DFT results

Task: estimate the DFT-PBEsol result for hexagonal diamond Si (+1% biaxial strain parallel to (10-10), zero out-of-plane strain).
Answer: lowest optical phonon frequency at Γ (imaginary shown as negative) 99.15 cm⁻¹

Q: What does PET-MAD-S 1.6 (machine-learned potential) give for a sheet of WS2?
A: The lowest optical phonon frequency at Γ (imaginary shown as negative) is 260.5 cm⁻¹.

Q: What does SevenNet-l3i5 (machine-learned potential) give for MnFe2Pt4Co5 (Pmmm)?
A: The lowest optical phonon frequency at Γ (imaginary shown as negative) is -55.70 cm⁻¹.

Q: What does PET-OMat-S (machine-learned potential) give for LuMn2Sb2 (P-3m1)?
A: The lowest optical phonon frequency at Γ (imaginary shown as negative) is 59.13 cm⁻¹.

Q: What does PET-OMAD-S (machine-learned potential) give for InAlSb2 (P3m1)?
A: The lowest optical phonon frequency at Γ (imaginary shown as negative) is 39.75 cm⁻¹.

Task: estimate the DFT (LDA) result for AlGaSb2 (No. 156) (under uniaxial strain of +1.5% in the [1-100] direction, other dimensions fixed).
Answer: lowest optical phonon frequency at Γ (imaginary shown as negative) 40.77 cm⁻¹

Task: estimate the PBE+D3(BJ) result for Zn2PBr (No. 160).
Answer: lowest optical phonon frequency at Γ (imaginary shown as negative) 48.79 cm⁻¹

Q: What does SevenNet-0 (machine-learned potential) give for Bi2O3 (No. 167)?
A: The lowest optical phonon frequency at Γ (imaginary shown as negative) is 68.80 cm⁻¹.

Q: What does MACE-MPA-0+D3(BJ) (machine-learned potential) give for Hf2SSe3 (P3m1) (-1% biaxial strain in the (0001) plane)?
A: The lowest optical phonon frequency at Γ (imaginary shown as negative) is 24.06 cm⁻¹.

Q: What does DFT-PBE give for Sn (No. 194)?
A: The lowest optical phonon frequency at Γ (imaginary shown as negative) is 26.80 cm⁻¹.

Task: estimate the MACE-MPA-0 (machine-learned potential) result for Sn2AuCoZr2 (No. 160).
Answer: lowest optical phonon frequency at Γ (imaginary shown as negative) 84.12 cm⁻¹

Q: What does PET-OMat-S (machine-learned potential) give for a two-dimensional crystal of GeBi2Te4 (in-plane strain: +1%, biaxial)?
A: The lowest optical phonon frequency at Γ (imaginary shown as negative) is -30.64 cm⁻¹.